Simulation summary

We ran HISS on Ti4ZnInO2 (P-6m2, no. 187) (-2.4% biaxial strain parallel to (10-10)) and found that its DOS within ~0.2 eV of E_F is 0.409 states/eV per atom, its strain energy E_s is 15.77 meV per atom and its mean in-plane stress σ_∥ (positive = tensile) is -7.890 GPa.
When HfSe2Br2 (C2/m, no. 12) is calculated with PET-OMAD-S+D3(BJ) (machine-learned potential) (remark: without LO-TO splitting), the top zone-centre optical mode is 302 cm^-1.
When HfTi3CN3 (Pm-3m) is calculated with DFT (PBEsol), the lowest optical phonon frequency at Γ (imaginary shown as negative) is 202.2 cm^-1, the dimensionless electron–phonon coupling λ_el-ph is 0.542 and the mean free path l_e of conduction electrons at room temperature is 5.546 nm.
We ran DFT (PBEsol) on Li3Lu3Zn2Ag (P-62m) and found that its DOS within ~0.4 eV of E_F is 0.826 states/eV per atom, its isotropic shear modulus μ (Hill approximation) is 17.55 GPa, its polycrystalline Young's modulus (Hill) is 47.27 GPa, its elastic constant C11 is 70.73 GPa, its elastic constant C12 is 40.05 GPa and its elastic constant C13 is 39.38 GPa.
We ran WC on Co4CuAgAl2 (Cmmm, no. 65) and found that its magnetization M is 0.5 μB per atom.
When CdPb3SeTe3 (R3m, no. 160) is calculated with DFT (PBEsol), the electron effective mass is 0.18 m_e.
When SnSiGe2 (P3m1, no. 156) (at 1.5 GPa) is calculated with r2SCAN meta-GGA, the DOS within ~0.2 eV of E_F is 0.051 states/eV per atom.
We ran r2SCAN meta-GGA on Ti3MoSi2 (Cmmm, no. 65) and found that its volume per atom is 15 A^3/atom.